Relaxed structures from a DFT study of the reaction Si3H8* → SiH3SiHSiH3* + H* on Ru/Si-terminated CsCl-type RuSi(110) precovered with 3.1 PF3 per nm²

They can include metastable forms and reference structures, such as a clean host or a free molecule. Learned potentials proposed many of the starting structures, and made any amorphous part.

A slab (F9P3Ru32Si32), relaxed in rev-vdW-DF2 with the first 32 atoms held:
76
Lattice="10.1525 0 0 -3.3842 9.5719 0 0 0 25" pbc="T T F"
Ru 0.846 1.196 6
Si 3.384 1.196 6
Ru 5.922 1.196 6
Si 8.46 1.196 6
Si 0 3.59 6
Ru 2.538 3.59 6
Si 5.076 3.59 6
Ru 7.614 3.59 6
Ru -0.846 5.982 6
Si 1.692 5.982 6
Ru 4.23 5.982 6
Si 6.768 5.982 6
Si -1.692 8.375 6
Ru 0.846 8.375 6
Si 3.384 8.375 6
Ru 5.922 8.375 6
Si 0 0 8.072
Ru 2.538 0 8.072
Si 5.076 0 8.072
Ru 7.614 0 8.072
Ru -0.846 2.393 8.072
Si 1.692 2.393 8.072
Ru 4.23 2.393 8.072
Si 6.768 2.393 8.072
Si -1.692 4.786 8.072
Ru 0.846 4.786 8.072
Si 3.384 4.786 8.072
Ru 5.922 4.786 8.072
Ru -2.538 7.179 8.072
Si 0 7.179 8.072
Ru 2.538 7.179 8.072
Si 5.076 7.179 8.072
Ru 0.84 1.201 10.089
Ru 5.864 1.232 10.132
Ru 2.596 3.556 10.131
Ru 7.62 3.585 10.089
Ru -0.897 6.026 10.131
Ru 4.173 6.023 10.148
Ru 0.904 8.335 10.148
Ru 5.975 8.332 10.132
Si 3.367 1.179 10.166
Si 8.463 1.2 10.165
Si -0.003 3.585 10.166
Si 5.095 3.61 10.166
Si 1.675 5.958 10.177
Si 6.758 5.96 10.165
Si -1.679 8.4 10.166
Si 3.402 8.4 10.174
Ru 2.538 0.008 12.109
Ru 7.632 0.025 12.091
Ru 9.305 2.392 12.125
Ru 0.829 4.762 12.095
Ru 5.931 4.788 12.108
Si 5.094 0.006 12.214
Si 3.36 4.772 12.215
Si -0.005 7.151 12.214
Si 5.077 7.198 12.215
Si -0.008 0.025 12.271
Si 1.661 2.387 12.269
Ru 4.233 2.399 12.334
Si 6.793 2.393 12.272
Si 8.465 4.756 12.269
Ru -2.536 7.185 12.333
Ru 2.541 7.179 12.363
P 4.251 2.431 14.551
P -2.506 7.208 14.55
P 2.547 7.197 14.581
F 5.169 3.48 15.293
F 3.353 8.316 15.344
F -1.834 8.43 15.291
F 4.707 1.148 15.353
F 2.922 2.708 15.355
F 3.11 5.952 15.374
F -1.786 6.055 15.351
F 6.287 7.195 15.356
F 1.186 7.341 15.37
